{"compound": "orthorhombic TaTiSi2", "space_group": "Pmmm", "method": "PET-OMat-S (machine-learned potential)", "lowest zone-centre optic mode frequency (negative when imaginary) [cm^-1]": -58.52}
{"compound": "Sr2HfZrO6", "space_group": "I4/m", "method": "DFT-PBEsol", "lowest zone-centre optic mode frequency (negative when imaginary) [cm^-1]": -79.44}
{"compound": "PtInAl", "space_group": "F-43m", "system": "+2.4% biaxial strain in the (001) plane", "method": "PET-OMat-S (machine-learned potential)", "lowest zone-centre optic mode frequency (negative when imaginary) [cm^-1]": 144.8}
{"compound": "trigonal AgInPCl", "space_group": "P3m1", "system": "(10-10) in-plane biaxial strain of +4.5%", "method": "PET-OMAD-S+D3(BJ) (machine-learned potential)", "lowest zone-centre optic mode frequency (negative when imaginary) [cm^-1]": 28.46}
{"compound": "cubic perovskite SrNbO3", "system": "-1% uniaxial strain parallel to [110]", "method": "PET-OMAD-S (machine-learned potential)", "lowest zone-centre optic mode frequency (negative when imaginary) [cm^-1]": 70.14}
{"compound": "trigonal PdAu3Cu", "space_group": "P3m1", "method": "PET-OMat-S (machine-learned potential)", "lowest zone-centre optic mode frequency (negative when imaginary) [cm^-1]": 53.98}
{"compound": "2H-SiC", "space_group": "P63mc", "system": "-1% uniaxial strain along [11-20]", "method": "EDIP (force field)", "lowest zone-centre optic mode frequency (negative when imaginary) [cm^-1]": 304.9}
{"compound": "trigonal Cd3BeSe3Te", "space_group": "P3m1", "method": "DFT-PBEsol", "lowest zone-centre optic mode frequency (negative when imaginary) [cm^-1]": 28.31}
{"compound": "Ge2Ga2S5", "space_group": "P-3m1", "method": "DFT (LDA)", "lowest zone-centre optic mode frequency (negative when imaginary) [cm^-1]": -80.65}
{"compound": "TaNb3P4", "space_group": "Pmm2", "method": "DFT-PBE", "lowest zone-centre optic mode frequency (negative when imaginary) [cm^-1]": 77.67}
{"compound": "cubic barium zirconium oxide", "space_group": "Pm-3m", "experiment": "electronic permittivity = 4", "method": "DFT-PBE", "lowest zone-centre optic mode frequency (negative when imaginary) [cm^-1]": 97.57, "orientationally averaged electronic relative permittivity εr,∞": 4.875}
{"compound": "monoclinic Ga6P4SbAs", "space_group": "Pm", "method": "GFN1-xTB (tight binding)", "lowest zone-centre optic mode frequency (negative when imaginary) [cm^-1]": 35.19}